DFT results

MnCo2As (space group Fm-3m) | r2SCAN | atomic volume 11.8 Å^3/atom
NiAuB (space group P-3m1) | r2SCAN | atomic volume 11.9 Å^3/atom
triclinic Ga2AlB3 (space group P-1) | r2SCAN | ρ 4.61 g cm⁻³ | ΔE vs. competing phases 129 meV/atom | cohesion energy 4.55 eV per atom | Fermi-level density of states 0.18 per eV per atom
orthorhombic Fe2Co2B (space group Cmcm) | r2SCAN | net magnetic moment μ 1.77 μB/atom
hexagonal BaIn2Ge6As2 (space group P6_3/mmc) | r2SCAN | atomic volume 26.1 Å^3/atom
triclinic MgGeBi2 (space group P-1) | r2SCAN+rVV10 | net magnetic moment μ 0.00 μB/atom
rhombohedral Ra3SrV2W2O12 (space group R-3) | r2SCANh | ρ 8.47 g cm⁻³ | ΔE vs. competing phases 49 meV/atom
orthorhombic Y2CuFeO5 (space group Pnma) | r2SCAN+U | calculated bandgap 1.52 eV